First-principles data

Formula, Symmetry, Method, Density [g/cm³], Mean distance to the nearest neighbour [Å], Lattice constant a [Å], Mean distance from the Pt site to its 12 nearest neighbours [Å]
Zr6PtZn, "Pm-3, no. 200", DFT-PBEsol, 8.528, 2.760, 5.398, 3.012